Calculated properties

amorphous Si₃N₄ with surface densities of 4.3 NH₂ and 4.3 NH per nm², methoxytrimethylsilane adsorbed, 1.16 nm² cell | transition-state theory on r2SCAN+rVV10 (remark: not checked against measurements; one patch of a glass that a learned potential made; the slab has a lower form) | Arrhenius activation energy of molecular desorption (250 °C) 0.60 eV | log10 of the prefactor of molecular desorption in s⁻¹ (250 °C) 17.4 | log10 of the rate constant of molecular desorption in s⁻¹ (150 °C) 10.2 | log10 of the rate constant of molecular desorption in s⁻¹ (250 °C) 11.6 | log10 of the rate constant of molecular desorption in s⁻¹ (350 °C) 12.5 | log10 of the rate constant of molecular desorption in s⁻¹ (450 °C) 13.1
methylated amorphous SiO₂ as a model for SiOCH, with 2.8 Si–CH₃ nm⁻² and 1.4 OH nm⁻², methoxo(methyl)bis(methylcyclopentadienyl)hafnium adsorbed, 1.45 nm² cell | transition-state theory on ωB97M-V//r2SCAN+rVV10 (remark: not checked against measurements; one patch of a glass that a learned potential made; the slab may have a lower form) | Arrhenius activation energy of molecular desorption (250 °C) 1.06 eV | log10 of the rate constant of molecular desorption in s⁻¹ (150 °C) 7.8 | log10 of the rate constant of molecular desorption in s⁻¹ (250 °C) 10.2 | log10 of the rate constant of molecular desorption in s⁻¹ (350 °C) 11.8 | log10 of the rate constant of molecular desorption in s⁻¹ (450 °C) 13.0
clean W(110), (cyclopentadienyl)tris(dimethylamido)hafnium adsorbed on a full inhibitor layer of acetylacetone (enol) (bound by Hacac → C5H7O2* + ½ H2; 2.7 per nm²), less one molecule per cell,, 1.48 nm² cell | transition-state theory on r2SCAN+rVV10 (remark: not checked against measurements; with estimated vibrations) | Arrhenius activation energy of molecular desorption (250 °C) 2.29 eV | log10 of the prefactor of molecular desorption in s⁻¹ (250 °C) 24.0 | log10 of the rate constant of molecular desorption in s⁻¹ (150 °C) -3.3 | log10 of the rate constant of molecular desorption in s⁻¹ (250 °C) 1.9 | log10 of the rate constant of molecular desorption in s⁻¹ (350 °C) 5.4
clean Ru(0001), (2,4-dimethylpentadienyl)(ethylcyclopentadienyl)ruthenium adsorbed, 1.01 nm² cell | transition-state theory on r2SCAN+rVV10 (remark: crowded by its periodic images; the adsorbed molecule has a nearly broken bond) | Arrhenius activation energy of molecular desorption (250 °C) 3.41 eV | log10 of the prefactor of molecular desorption in s⁻¹ (250 °C) 19.5 | log10 of the rate constant of molecular desorption in s⁻¹ (150 °C) -21.1 | log10 of the rate constant of molecular desorption in s⁻¹ (250 °C) -13.4 | log10 of the rate constant of molecular desorption in s⁻¹ (350 °C) -8.1 | log10 of the rate constant of molecular desorption in s⁻¹ (450 °C) -4.3